When Sr3Ca3Pb10 (C2) is calculated with PET-OMat-S (machine-learned potential), the shear modulus (Hill average) is 9.83 GPa, the Young's modulus (Hill average) is 26.42 GPa, the Poisson's ratio (Hill average) is 0.343, the longitudinal speed of sound in a polycrystal is 2.302 km/s, the transverse speed of sound in a polycrystal is 1.124 km/s and the elastic Debye temperature is 117.5 K.

When HgZnSn2Sb4 (Aem2) is calculated with MACE-MPA-0 (machine-learned potential), the shear modulus (Hill average) is 11.79 GPa, the Young's modulus (Hill average) is 32.19 GPa, the highest zone-centre vibration of the computed cell is 176.3 cm⁻¹, the energy relative to the I-4 order is 14.43 meV/atom, the Poisson's ratio (Hill average) is 0.366 and the longitudinal speed of sound in a polycrystal is 3.040 km/s.

When Mg4SeSTe2 (Aem2, No. 39) is calculated with r2SCAN meta-GGA, the shear modulus (Hill average) is 16.51 GPa, the Young's modulus (Hill average) is 44.21 GPa, the Poisson's ratio (Hill average) is 0.339, the longitudinal speed of sound in a polycrystal is 4.487 km/s and the transverse speed of sound in a polycrystal is 2.217 km/s.

When LiIrGe2O6 (R3, No. 146) is calculated with DFT (PBEsol), the shear modulus (Hill average) is 79.89 GPa, the Young's modulus (Hill average) is 205.8 GPa, the elastic constant C11 is 306.8 GPa, the elastic constant C12 is 118.1 GPa, the elastic constant C13 is 101.1 GPa and the elastic constant C33 is 222.1 GPa.

When BaSrHgSn (F-43m, No. 216) is calculated with DFT-LDA, the shear modulus (Hill average) is 22.17 GPa, the Young's modulus (Hill average) is 55.32 GPa, the elastic constant C11 is 60.47 GPa, the elastic constant C12 is 24.56 GPa, the elastic constant C44 is 25.53 GPa and the Poisson's ratio (Hill average) is 0.248.

We ran PET-OMat-S (machine-learned potential) on Cd2Zn4SeTe5 (P3m1, No. 156) and found that its shear modulus (Hill average) is 17.53 GPa, its Young's modulus (Hill average) is 45.79 GPa, its elastic constant C11 is 64.45 GPa, its elastic constant C12 is 26.21 GPa, its elastic constant C13 is 24.05 GPa and its elastic constant C33 is 77.77 GPa.

We ran PET-OMAD-S (machine-learned potential) on MgCd6S3Se4 (R3m, No. 160) and found that its shear modulus (Hill average) is 33.62 GPa, its Young's modulus (Hill average) is 87.20 GPa, its elastic constant C11 is 114.0 GPa, its elastic constant C12 is 48.18 GPa, its elastic constant C13 is 51.95 GPa and its elastic constant C33 is 111.7 GPa.

When Cu2ZnCl4 (I-42m, No. 121) is calculated with GFN1-xTB (tight binding), the shear modulus (Hill average) is 6.99 GPa, the Young's modulus (Hill average) is 18.91 GPa, the elastic constant C11 is 24.12 GPa, the elastic constant C12 is 17.28 GPa and the elastic constant C13 is 19.88 GPa.

We ran r2SCAN+D3(BJ) on monoclinic InSe (C2/m, No. 12) and found that its shear modulus (Hill average) is 17.50 GPa, its Young's modulus (Hill average) is 43.65 GPa, its energy relative to the P63/mmc structure is 17.87 meV/atom and its Poisson's ratio (Hill average) is 0.247.

When AlTi4W5 (P4/mmm) is calculated with EAM (force field) (remark: doubtful: it relaxed to a cell whose proportions differ from the given one's by over 8%), the shear modulus (Hill average) is 91.94 GPa, the Young's modulus (Hill average) is 243.7 GPa, the elastic constant C11 is 321.0 GPa, the elastic constant C12 is 188.5 GPa, the elastic constant C13 is 189.1 GPa and the elastic constant C33 is 320.0 GPa.

We ran PET-OMat-S (machine-learned potential) on CuIn4MnSe8 (R3m, No. 160) and found that its shear modulus (Hill average) is 17.65 GPa, its Young's modulus (Hill average) is 47.75 GPa, its elastic constant C11 is 87.22 GPa, its elastic constant C12 is 41.19 GPa, its elastic constant C13 is 34.53 GPa and its elastic constant C33 is 91.08 GPa.

When Sb4As2SeS2 (P1) (P1 order) is calculated with PET-OMAD-S (machine-learned potential), the shear modulus (Hill average) is 13.75 GPa, the Young's modulus (Hill average) is 32.60 GPa, the highest zone-centre vibration of the computed cell is 258.4 cm⁻¹, the energy relative to the C2/m order is -3.967 meV/atom, the Poisson's ratio (Hill average) is 0.185 and the longitudinal speed of sound in a polycrystal is 2.578 km/s.

We ran MACE-MPA-0 (machine-learned potential) on CoCu6 (C2/m, No. 12) and found that its shear modulus (Hill average) is 53.03 GPa, its Young's modulus (Hill average) is 141.1 GPa, its Poisson's ratio (Hill average) is 0.330, its longitudinal speed of sound in a polycrystal is 4.871 km/s, its transverse speed of sound in a polycrystal is 2.454 km/s and its elastic Debye temperature is 359.2 K.

When InAlTe2 (R3m, No. 160) is calculated with PET-OMAD-S (machine-learned potential), the shear modulus (Hill average) is 21.60 GPa, the Young's modulus (Hill average) is 54.91 GPa, the energy relative to the I4/mcm structure is 48.78 meV/atom, the Poisson's ratio (Hill average) is 0.271, the longitudinal speed of sound in a polycrystal is 3.373 km/s and the transverse speed of sound in a polycrystal is 1.891 km/s.

When SrAgSb (P-6m2, No. 187) is calculated with PET-MAD-S 1.6 (machine-learned potential), the shear modulus (Hill average) is 27.91 GPa, the Young's modulus (Hill average) is 68.80 GPa, the elastic constant C11 is 106.5 GPa, the elastic constant C12 is 37.56 GPa, the elastic constant C13 is 16.99 GPa and the elastic constant C33 is 56.28 GPa.

When ScIn3N4 (P-43m, No. 215) is calculated with DFT-LDA, the shear modulus (Hill average) is 48.99 GPa, the Young's modulus (Hill average) is 132.5 GPa, the elastic constant C11 is 184.8 GPa, the elastic constant C12 is 131.8 GPa and the elastic constant C44 is 73.87 GPa.